Formula	System	Functional	Remark	Result
AlHI* → AlI* + H* on Al/Rh-terminated RhAl(110)	-	r²SCAN+rVV10//rev-vdW-DF2	this method puts whole depositions too far uphill; a bond is so stretched that an adsorbate may be little more than its pieces	energy of reaction with all species adsorbed separately -0.12 eV
polar orthorhombic (Pca21) HfO$_{2}$ with Al on 6.25% of the cation sites and F on 3.12% of the anion sites	zero stress, one Hf$_{30}$Al$_{2}$O$_{62}$F$_{2}$ SQS supercell, coherent switching path through the t-phase	r²SCAN+rVV10	this method missed its lab check; the tetragonal structure is distorted; real films switch at far lower fields	theoretical intrinsic coercivity from the steepest slope of the polarization-reversal path, forward 15.6 MV/cm; E$_{c}$,int from the path's maximum slope, backward direction 20.1 MV/cm
clean Cu(111)	reaction Mo(MeCp)(CO)2(NO) → Mo(MeCp)(CO)2* + NO* (Mo(MeCp)(CO)2(NO) = dicarbonyl(methylcyclopentadienyl)(nitrosyl)molybdenum), surface cell area 0.88 nm²	r²SCAN+rVV10	a structure isn't fully relaxed	Bader charge of the reacting Cu atom at the transition state 0.15 e; Bader charge of the reacting Mo atom at the transition state 1.27 e; Bader charge of the reacting N atom at the transition state -0.32 e
beta-Si$_{3}$N$_{4}$	Ag replacing Si, total magnetic moment 1 μB for q = -2 and 0 μB for q = -3	HSE06	-	transition level ε(2−/3−) measured from the VBM 3.21 eV; transition level ε(2−/3−) measured down from the CBM 2.56 eV
gaseous GeF4(OH2)	name: aquatetrafluorogermanium	ωB97X-D3(BJ)	-	Hirshfeld charge q(Ge) 0.68 e; lowest Hirshfeld (stockholder) charge at any one fluorine centre -0.22 e; maximum Hirshfeld partial charge among the F atoms -0.21 e; Hirshfeld charge on the aqua ligand 0.21 e
single H atom adsorbed on Si-terminated C54 TiSi$_{2}$(111) at a precoverage of 18.4 Si nm⁻²	supercell area of 1.36 nm²	rev-vdW-DF2	this method missed its lab check on clean surfaces; the surface itself rearranges; the layer rearranges into a lower form than its reference; an adsorbed state may be short-lived; the layer is metastable	formation energy E$_{f}$ with respect to gaseous H$_{2}$ -0.91 eV; adsorption energy relative to that on the clean surface (positive = destabilized) -0.65 eV
gas-phase dissociative electron capture by [AlH$_{3}$]2 to give AlH$_{3}$ and the AlH$_{3}$⁻ anion	-	CCSD(T)//ωB97X-D3(BJ)	not checked against measurements	thermochemical threshold E$_{th}$(0 K) 1.08 eV
a proton bound to O at the 180° domain wall on (11-20) in wurtzite ZnO	the armchair inversion boundary, charge +1, one defect per 116 Å² of wall, wall moving held flat	r²SCAN on r²SCAN+rVV10 geometries	not checked against measurements; the defect partly reverses its neighbours; uncorrected for its images' field, which can attract the wall	energy barrier for the DW to step through the point defect, easy direction of motion 0.848 eV; E$_{b}$ (wall step through the defect, harder direction) 0.848 eV; maximum cumulative energy rise as the domain wall passes the defect, easier direction 1.311 eV; E$_{a}$ for domain-wall motion past the defect (overall, hard direction) 1.312 eV
bare α-Al2O3(0001)	surface O atom (bonded to 2 Al, and to Ta of the adsorbate; 0.3 Å above the adsorbate-free surface's top heavy atom) beside reacted Ta(NMe2)5 (split into C8H24N4Ta (on Al and O) and C2H6N (on Al)), coverage 0.73 per nm²	r²SCAN+rVV10	other products may be lower	shortest O–Al bond length 1.79 Å; longest O–Al bond length 1.89 Å; d(O–Ta_ads) 2.10 Å
amorphous MgSiO3	reaction Si-O + HF → Si-F + H-O of one molecule with one Si-O bond, at one 1.62 Å bond picked as typical, with the attacked Si bonded to 4 O, and the leaving O to 1 Si and 2 Mg at angles of 98° and 130° to the bond	rev-vdW-DF2 on r²SCAN+rVV10 geometries	the same calculation in r2SCAN+rVV10 missed its lab check on reaction energies; a learned potential made the glass; other bonds change too; the search is unsure in glasses with a metal	reaction energy ΔE referenced to the isolated molecule and the bare glass, negative if favorable -0.05 eV
gas-phase ion-pair formation e⁻ + PH2Et → PH2⁻ + C2H5⁺ + e⁻	-	ωB97M-V//ωB97X-D3(BJ)	not checked against measurements	thermochemical threshold E$_{th}$(0 K) 9.73 eV
EtOH adsorbed on bare Si(100), with buckled dimers (p(2×2))	associative (non-dissociative) adsorption at 0.85 nm⁻²	r²SCAN+rVV10	-	surface deformation energy 0.16 eV; energy cost of distorting the adsorbate from its free geometry to its adsorbed geometry 0.08 eV; interaction energy (E$_{int}$) of the distorted fragments, adsorbate and surface -1.56 eV; nonlocal dispersion contribution to the adsorption energy -0.22 eV
amorphous ternary oxide containing indium and zinc in a mole ratio of 1 to 1	O atom (bonded to 4 Zn at 1.92 to 1.99 Å), non-defective cell, melt-quench realization 4	LAK on r²SCAN geometries	such values missed their lab check; a learned potential made the glass	¹⁷O quadrupolar coupling constant C_Q -1.09 MHz
180° domain wall on (010) in polar orthorhombic (Pca21) ZrO$_{2}$	with the tetragonal pattern reversed and the polar layers in register, which is locally Pbca, strained across the polar axis by +3% along a and 0% along b	r²SCAN+rVV10	not checked against measurements	calculated band-gap energy (of a single domain, on the supercell's k-mesh) 4.37 eV; calculated band-gap energy (with the walls, on the supercell's k-mesh) 4.28 eV; ΔE$_{v}$ (relative to single domain) 0.00 eV; CBM relative to the single-domain CBM -0.10 eV
amorphous InGaZnO4 (cooled at 270 K/ps)	Zn atom (bonded to 5 O; to 4 O without the defect; 3.69 Å from the defect) at an O vacancy (charge 0; the missing O was bonded to 1 In, 1 Ga and 2 Zn; nearest metals Zn at 1.7 Å, Zn at 1.7 Å, Ga at 1.7 Å, In at 2.4 Å and In at 3.4 Å)	HSE06 on r²SCAN geometries	such values missed their lab check; a learned potential made the glass; includes a lasting rearrangement of the glass	C_Q(⁶⁷Zn) -36.2 MHz
a-In–Ga–Zn–O with cation ratio In:Ga:Zn = 1:4:1	Ga atom (neighbours O at 1.84, 1.85, 1.88 and 1.89 Å; nearest metal Ga at 3.14 Å; 4.55 Å from the defect) at an O vacancy (charge +1; the missing O was bonded to 1 In and 1 Ga; nearest metals Ga at 1.9 Å, In at 1.9 Å, Ga at 2.7 Å, Zn at 3.0 Å and Ga at 3.6 Å)	HSE06 on r²SCAN geometries	not checked against measurements; a learned potential made the glass; this method's Ga and In couplings were 30 to 70% too small in two measured radicals; the isotropic part lacks core polarization; this form is never the stable one in HSE06	⁶⁹Ga isotropic hyperfine coupling constant 38.9 MHz; principal value of A(⁶⁹Ga) with the smallest magnitude 36.9 MHz; ⁶⁹Ga hyperfine principal value (intermediate in magnitude) 37.1 MHz; largest-magnitude principal component of the gallium-69 hyperfine interaction 42.7 MHz
dissociation of adsorbed ZnCl$_{2}$ into adsorbed ZnCl and Cl on Ir(111)	-	optB88-vdW//rev-vdW-DF2	this method puts whole depositions too far uphill	energy of reaction with all species adsorbed separately -0.10 eV
wurtzite ZnO with Hf on 4.17% of the cation sites and compensating vacancies on 4.17% of the cation sites	stress-free, one quasi-random Zn44Hf2O48 cell, single domain	r2SCAN	not checked against measurements	piezoelectric modulus e$_{33}$ 0.98 C/m²; piezoelectric modulus e$_{31}$ -0.60 C/m²; piezoelectric modulus e$_{15}$ -0.47 C/m²; effective piezoelectric stress coefficient e$_{31}$,f of a clamped film -1.20 C/m²
the gas-phase reaction AgCl(NCMe) → AgCl + MeCN	NCMe: acetonitrile	PBE0-D3(BJ)	-	r(Ag-N), leaving ligand, reactant geometry 2.071 Å; total WMBO to the leaving ligand 0.30; relaxed force constant (1/compliance constant) of the scissile bond 120 N/m; QTAIM charge of the leaving ligand in the reactant 0.08 e; bond snapping energy (electronic, unrelaxed fragments) 120 kJ/mol
c-BN	-	r2SCAN	-	upper edge of the phonon spectrum (216-site supercell, LO-TO splitting neglected) 1312 cm⁻¹
amorphous MoO$_{3}$ surface bearing 4.1 OH groups per square nanometer, a model of the native oxide on Mo metal	reaction O-H* + Hf(NMe2)4 → O-Hf(NMe2)3* + HNMe2 (Hf(NMe2)4 = tetrakis(dimethylamido)hafnium) at a full inhibitor layer of ethanol (bound by EtOH + OH* → C2H5O* + H2O; 3.4 per nm²), less one molecule per cell,, 1.46 nm² supercell, gas pressure 10 Pa	transition-state theory on rev-vdW-DF2//r²SCAN+rVV10	not checked against measurements; a structure isn't fully relaxed; from a constrained structure, not a true saddle; may be too low, as electrons probably enter the slab's coarsely sampled conduction band; one patch of a glass that a learned potential made; the true top may be higher; with estimated vibrations	log k$_{b}$ (base 10, backward reaction, s⁻¹) at 250 °C 4.7; log10 of the reactive sticking probability at 250 °C 0.0
hexafluoroacetylacetone (enol) adsorbed on fluorinated β-Ga2O3(010), with 2.9 terminal F and 8.7 bridging F per nm²	coverage 0.73 per nm², intact	r²SCAN+rVV10	the surface is metastable, as it has a lower form	sum of the net atomic Bader charges over the adsorbate 0.08 e; change in vacuum level on adsorption -0.72 eV
CoCp2 adsorbed on bare Co(0001)	coverage 1.19 per nm², intact	rev-vdW-DF2	the same calculation in r2SCAN+rVV10 missed its lab check; partly dissociated, with a bond stretched by over 18%; at best metastable, as a reacted form is lower in r2SCAN+rVV10	adsorption energy (negative if bound) -1.70 eV
the gas-phase dissociative electron attachment e⁻ + CF3CH=CF2 → CF3CCF2⁻ + H	parent molecule: 1,1,3,3,3-pentafluoropropene	r²SCAN-D4//ωB97X-D3(BJ)	not checked against measurements	thermochemical threshold E$_{th}$(0 K) 2.01 eV